At the RPBE level, a single W adatom on Ru(0001) with Ni in a quarter of its top layer (remark: not checked against measurements; the added element's arrangement is assumed) shows a lowest hopping diffusion barrier of 0.884 eV.
At the r²SCAN-D4//ωB97X-D3(BJ) level, the gas-phase ion-pair formation e⁻ + HfMeCl2 → HfCl2⁺ + CH3⁻ + e⁻ (remark: not checked against measurements) shows a thermochemical threshold at 0 K of 10.66 eV.
At the r²SCAN + transition-state theory with r²SCAN vibrations level, monoclinic Al8Mo3 (C2/m) (0.2 at% Mo above stoichiometry, axes chosen so that β = 101°) (remark: this method missed its lab check on diffusion in compounds; a lower path may exist) shows an E_a of the formula-unit net-transport diffusivity (not tracer) at 300 °C, ∥ b of 2.22 eV, a lg(D_∥b/(cm²/s)) for net, non-tracer transport of complete formula units, T = 100 °C of -35.0, a lg(D_∥b/(cm²/s)) for net, non-tracer transport of complete formula units, T = 300 °C of -24.2, a lg(D_∥b/(cm²/s)) for net, non-tracer transport of complete formula units, T = 400 °C of -21.3, an Arrhenius prefactor for net mass transport of formula units along [010], non-tracer diffusivity of 2e-05 cm²/s and a b-axis activation volume for net diffusive transport of whole formula units (not tracer diffusion) of 0.62 atomic volumes.
At the harmonic transition-state theory on rev-vdW-DF2 level, the surface reaction CH2C_ads → CHC_ads + H_ads on single-crystal W(110) (remark: this method missed its lab check on barriers) shows a 200 °C forward rate constant, log10(k/s⁻¹) of 11.2, a 300 °C forward rate constant, log10(k/s⁻¹) of 11.5, a 400 °C forward rate constant, log10(k/s⁻¹) of 11.7 and a log10(k_rev/s⁻¹) at 300 °C, per site at unit coverages of 1.3.
At the r²SCAN + transition-state theory level, oxygen vacancy (V_O) in amorphous indium zinc oxide with In:Zn = 1:2 (156-atom cell, configuration 5) (remark: a learned potential made the glass; not checked against measurements) shows an Arrhenius E_a of defect diffusivity D, charge +2, 100–400 °C of 0.98 eV and a log D_0 (base 10, D_0 in cm²/s) from the Arrhenius relation D = D_0 exp(-E_a/kT), q = +2, 100 to 400 °C of -2.0.
At the LDA level, SmScO3 in its perovskite form (equilibrium Pnma lattice, pseudocubic axes a, b, c from shortest to longest) (remark: the same calculation in r2SCAN+rVV10 missed its lab check) shows a soft-mode frequency along the a axis of 148 cm-1, a b-axis soft-mode frequency of 174 cm-1, a frequency of the soft mode polarized along c of 174 cm-1, a fraction of the a-axis ionic permittivity due to the soft mode of 0.55, a soft-mode dielectric strength normalised to the sum over all polar phonons (E ∥ b) of 0.28 and a fractional soft-mode contribution to ε_ion along c of 0.28.
At the LAK on r²SCAN geometries level, an In atom (bonded to 5 O; 3.54 Å from the defect) at an O vacancy (charge +2; the missing O was bonded to 2 In and 1 Zn; nearest metals In at 2.2 Å, Zn at 2.3 Å, In at 2.4 Å, Ga at 3.2 Å and In at 3.5 Å) in low-density amorphous InGaZnO4 (4.75 g/cm³) (remark: such values missed their lab check, which had only other elements; a learned potential made the glass; includes a lasting rearrangement of the glass) shows a nuclear quadrupole interaction constant C_Q(¹¹⁵In) of 349 MHz.
At the BEEF-vdW on rev-vdW-DF2 geometries level, an ordered monolayer of the carboxylic acid C9H18O2 (R-COOH → RCOO* + H*, R = octyl, H* on a surface anion) on bare monoclinic HfO2(-111) (2.29 molecules per nm², 1 per cell) (remark: this kind of calculation missed its lab check; such changes were mostly too negative) shows a vacuum level shift ΔE_vac on coating, excluding band bending of -1.26 eV.
At the PBE0-D3(BJ) on r²SCAN+rVV10 geometries level, the reaction Si-N + H2 → Si-H + H-N of one molecule with one Si-N bond in hydrogenated silicon-rich silicon nitride (SRN, a-SiN:H, H atomic fraction 13%) represented by Si52N56H16 (breaking one 1.85 Å bond, chosen for its low saddle-point energy, between an attacked Si with 4 N ligands and a leaving N linking 3 Si at 110° and 131° to the bond) (remark: the glass is a bond-switching model) shows a calculated band gap E_g at Γ of the pristine host (no molecule present) of 4.08 eV, a calculated cell bandgap at the Γ point with the molecule adjacent, prior to reaction of 4.08 eV, a calculated HOMO–LUMO gap of the transition-state cell at Γ of 4.00 eV and a calculated Γ-point electronic gap of the cell in the reaction's final state of 4.05 eV.
According to r²SCAN+rVV10, Zr-substituted rutile TiO2 (5 Zr_Ti per 8-f.u. cell) (single SQS, zero stress, space group Imm2, ideal rutile axes with a ≤ b) (remark: this method missed its lab check; the cell is polar, so this may be a frozen ferroelectric's response; undoped rutile TiO2 comes out much too soft) has a soft-mode frequency along the a axis of 178 cm-1, a b-axis soft-mode frequency of 178 cm-1, a frequency of the soft mode polarized along c of 181 cm-1, a fraction of the a-axis ionic permittivity due to the soft mode of 0.42, a soft-mode dielectric strength normalised to the sum over all polar phonons (E ∥ b) of 0.42 and a fractional soft-mode contribution to ε_ion along c of 0.22.
According to r²SCAN molecular dynamics, the Si primary knock-on atom (PKA) in silicon nitride (β-Si3N4 type, PKA coordinated by 4 N, 182-atom supercell, 0 K, recoil direction about 3° from [-1010] and 55° from the direction to a bonded neighbor, impact parameter 0.9 Å with the N atom 3.2 Å ahead, PKA energy 74 eV, single trajectory) has a primary knock-on atom (PKA) kinetic energy E_k at a simulation time of 3.5 fs of 66.01 eV, a primary knock-on atom (PKA) kinetic energy E_k at a simulation time of 5.05 fs of 61.73 eV, a primary knock-on atom (PKA) kinetic energy E_k at a simulation time of 7.2 fs of 55.82 eV, a primary knock-on atom (PKA) kinetic energy E_k at a simulation time of 11.25 fs of 32.81 eV, a primary knock-on atom (PKA) kinetic energy E_k at a simulation time of 16.58 fs of 19.67 eV and a primary knock-on atom (PKA) kinetic energy E_k at a simulation time of 24.35 fs of 15.09 eV.
At the ωB97M-V/SMD//B3LYP-D4 level, the aqueous cleavage of the Si-Ge bond of SiH(SiH3)2-GeH3 (a cluster model of SiGe) by water (3 further explicit waters, in pure water, direct path with no adduct) (remark: this method missed its lab check; the change with temperature is unreliable; ωB97M-V's barriers for Ge and SiGe are far above those from measured etch rates) shows a ΔG‡(80 °C, largest rise from reactants or any earlier minimum) of 141.6 kJ/mol, a per-bond log10 TST rate (rate in s⁻¹) in water alone at T = 80 °C of -8.1, a ΔG‡(160 °C, largest rise from reactants or any earlier minimum) of 153.6 kJ/mol and a per-bond log10 TST rate (rate in s⁻¹) in water alone at T = 160 °C of -5.6.
At the harmonic transition-state theory on RPBE//rev-vdW-DF2 level, the surface step HCl* + O* → OH* + Cl* over Si-terminated WSi2(112) (tetragonal phase) (remark: the surface itself rearranges; a lower minimum lies just before the saddle) shows a lg(k_f/s⁻¹) at 200 °C, site-normalised, unit coverages of 10.6, a lg(k_f/s⁻¹) at 300 °C, site-normalised, unit coverages of 10.7 and a lg(k_f/s⁻¹) at 400 °C, site-normalised, unit coverages of 10.8.
At the RPBE//rev-vdW-DF2 level, SiHOC(CH3)(CHC(CH3)(O)) on the (110) surface of molybdenum (remark: the same calculation in rev-vdW-DF2 missed its lab check) shows a formation energy (gas-phase reference states: CH4, H2O, SiH4, H2) of 4.55 eV.
At the optB88-vdW//rev-vdW-DF2 level, Si(CH3)2* on Al-terminated θ-CuAl2(001) (remark: the same calculation in rev-vdW-DF2 missed its lab check) shows a formation energy referenced to gas-phase CH4, SiH4 and H2 of 0.00 eV.
According to rev-vdW-DF2//r²SCAN+rVV10, the reaction MoCl5 → MoCl4* + Cl* at a full inhibitor layer of (dimethylamino)trimethylsilane (bound by SiMe3(NMe2) → SiC5H14N* + ½ H2; 2.0 per nm²) on bare (0001) face of cobalt (A = 1.47 nm² per cell) (remark: not checked against measurements; an unconfirmed saddle; the inhibitors move aside, over an unknown barrier) has a ΔE‡ relative to the separated reactants of -3.69 eV and an activation barrier relative to the adsorbed state of 0.30 eV.
At the r²SCAN+rVV10 level, the reaction O-H* + Hf(NMe2)4 → O-Hf(NMe2)3* + HNMe2 (Hf(NMe2)4 = tetrakis(dimethylamido)hafnium) at a full inhibitor layer of butanal (bound by butanal + H* → C4H9O*; 3.0 per nm²) on hydroxylated monoclinic ZrO2(-111), with 4.5 bridging OH per nm² (1.33 nm² cell) (remark: not checked against measurements; an unconfirmed saddle) shows a ΔE‡ relative to the separated reactants of 0.27 eV, an activation barrier relative to the adsorbed state of 1.06 eV and a ΔE_TS, inhibited minus uninhibited surface, each at its best site of 2.74 eV.
According to HSE06 (relaxed in HSE06), interstitial O in amorphous In-Ga-Zn oxide (In:Ga:Zn = 2:1:3) (at a site where it rests at charge 0 as a peroxide ion, with O bonded to Zn at 2.14 Å, In at 2.27 Å, In at 2.34 Å, and O bonded to Zn at 2.06 Å, Zn at 2.07 Å, Ga at 2.23 Å) (remark: a learned potential made the glass; not checked against measurements, and a related check on crystals missed; one site in one model) has a transition level ε(0/-) measured down from the CBM of -0.33 eV and a transition level ε(0/-) measured from the VBM of 2.57 eV.
At the HISS level, an N vacancy near the interface of Si3N4 on Si(111) (4.2 Å into the amorphous Si3N4 from interface 2, at a site bonded to 3 Si, Fermi level at the VBM of Si, against N2 molecules) (remark: one site in one model; includes a wider rearrangement of the stack; not checked against measurements) shows a ΔE_f, charge state +1 of 1.98 eV.
At the ωB97M-V//ωB97X-D3(BJ) level, the gas-phase dissociation VO(OH)⁺ → VO⁺ + OH (remark: not checked against measurements) shows a dissociation energy (T = 0 K) of 3.60 eV.
According to r2SCAN, a Zn atom (neighbours O at 1.93, 1.95 and 1.96 Å; H at 1.68 Å; nearest metal Zn at 2.89 Å; 1.68 Å from the defect) at interstitial H (charge 0; as H on metal; nearest metals Zn at 1.7 Å, Zn at 1.9 Å, Ga at 2.9 Å, Zn at 3.6 Å and Ga at 3.7 Å) in gallium zinc oxide (amorphous, 1 Ga per 2 Zn) (remark: a learned potential made the glass; the structure isn't a minimum in HSE06; this form is never the stable one in HSE06) has an integrated s spin density within the atom's PAW sphere of -0.011 electrons, a p-orbital spin population in the atom's PAW sphere of 0.016 electrons and a local d spin magnetization in the PAW sphere of 0.085 electrons.
According to RPBE, the Al adatom on Au-terminated fluorite AuAl2(100) (most stable termination, unreconstructed) (remark: the same calculation in r2SCAN missed its lab check on pure metals' adatoms; its lowest form is 2 × Al vacancy plus 3 × Al adatom; may not be converged with the cell's size; this ideal face wouldn't be stable in equilibrium) has a migration activation energy of 0.67 eV and a saddle-point energy relative to the unreconstructed defect of 0.13 eV.
According to r²SCAN+rVV10, wurtzite AlN co-doped with Ca (16.7% of cation sites) and Ti (16.7% of cation sites) ((0001) film, +1% biaxial strain, one Al32Ca8Ti8N48 SQS) has a density ρ of 3.289 g cm⁻³, an effective polar phonon frequency normal to the c axis of 567 cm-1 and an effective polar-mode frequency along the c-axis of 491 cm-1.
According to ωB97M-V//ωB97X-D3(BJ), gaseous S(OEt) (name: ethoxosulfur) (remark: not checked against measurements) has an adiabatic electron affinity EA_ad of 1.66 eV.
According to transition-state theory on rev-vdW-DF2//r²SCAN+rVV10, (1-ethyl-1,4-cyclohexadiene)(ethylbenzene)ruthenium adsorbed on a full inhibitor layer of acetic acid (bound by AcOH + OH* → C2H3O2* + H2O; 0.7 per nm²) on methylated amorphous SiO2 with 2.8 Si-CH3/nm² and 1.4 OH/nm² (model of SiOCH) (A = 1.45 nm² per cell) (remark: not checked against measurements; crowded by its periodic images; one patch of a glass that a learned potential made; the slab may have a lower form; with estimated vibrations) has a log10(k_des/s⁻¹) for molecular desorption at 150 °C of 11.7.
According to r²SCAN+rVV10, the etch step *RhCl + *Cl → RhCl2(g) (the Rh is an adatom, and takes Cl from the terrace) on Rh(111) with 6.0 Cl per nm² on its terrace (0.99 nm² cell) (remark: not checked against measurements; another form of the site takes a further ligand with no barrier; its electronic state is in doubt; other bonds change too; r2SCAN+rVV10's magnetism here may be an artefact) has an energy of reaction to the adsorbed products, desorption energy not included of -0.13 eV.
At the ωB97M-V//ωB97X-D3(BJ) level, the gas-phase dissociative electron attachment e⁻ + MgMeCl → MgCl⁻ + CH3 (remark: not checked against measurements) shows a thermochemical threshold at 0 K of 1.21 eV.
At the transition-state theory on HSE06-D3(BJ)//r²SCAN+rVV10 level, the reaction HfCpCl3 → Hf(C5H5)Cl2* + Cl* (HfCpCl3 = trichloro(cyclopentadienyl)hafnium) on amorphous MoO3 with 4.1 × 10¹⁴ OH/cm² (model of Mo native oxide) (in-plane cell area 1.46 nm², pressure of the gas 10 Pa) (remark: r2SCAN+rVV10 missed its lab check on sticking probabilities; from a constrained structure, not a true saddle; one patch of a glass that a learned potential made; the product can fall back, so it assumes a further step that takes 1 s; with estimated vibrations) shows a lg(r_net / s⁻¹) per site, competing pathways excluded, T = 150 °C of -3.6, a lg(r_net / s⁻¹) per site, competing pathways excluded, T = 250 °C of -5.8, a lg(r_net / s⁻¹) per site, competing pathways excluded, T = 350 °C of -7.3 and a lg(r_net / s⁻¹) per site, competing pathways excluded, T = 450 °C of -8.3.
According to transition-state theory on rev-vdW-DF2//r²SCAN+rVV10, the reaction Si-H* + BuSH → Si-SBu* + H2 (BuSH = butanethiol) on hydrogen-passivated Si0.5Ge0.5(100)-(2×1) surface with a single H on every dimer atom (in-plane cell area 1.22 nm², pressure of the gas 10 Pa) (remark: this method missed its lab check on sticking probabilities; one random arrangement of the alloy) has a lg(r_net / s⁻¹) per site, competing pathways excluded, T = 150 °C of -13.3, a lg(r_net / s⁻¹) per site, competing pathways excluded, T = 250 °C of -10.9, a lg(r_net / s⁻¹) per site, competing pathways excluded, T = 350 °C of -9.2 and a lg(r_net / s⁻¹) per site, competing pathways excluded, T = 450 °C of -8.0.
According to PBEsol (partly with r²SCAN force constants) + T-matrix and Boltzmann transport, Rh replacing Al in α-alumina (R-3c) (neutral point defects, number density 1·10²⁰ cm⁻³) (remark: the same calculation in r2SCAN missed its lab check) has an average phonon-defect scattering rate at 2 THz due to force-constant changes only of 0.22 ns⁻¹, an average phonon-defect scattering rate at 3 THz due to force-constant changes only of 1.1 ns⁻¹, an average phonon-defect scattering rate at 4 THz due to force-constant changes only of 3.7 ns⁻¹, an average phonon-defect scattering rate at 6 THz due to force-constant changes only of 19 ns⁻¹, an average phonon-defect scattering rate at 8 THz due to force-constant changes only of 33 ns⁻¹ and an average phonon-defect scattering rate at 12 THz due to force-constant changes only of 75 ns⁻¹.
According to ωB97M-V//ωB97X-D3(BJ), the gas-phase dissociation Rh(MeCp)(cod)⁻ → Rh(cod) + MeCp⁻ (cod: 1,5-cyclooctadiene) (remark: not checked against measurements; the ion is at best metastable) has a dissociation energy (T = 0 K) of 2.00 eV.
According to CCSD(T)//ωB97X-D3(BJ), the gas-phase dissociative ionization e⁻ + P2 → P⁺ + P + 2 e⁻ (parent molecule: diphosphorus) (remark: not checked against measurements) has a thermochemical threshold at 0 K of 15.32 eV.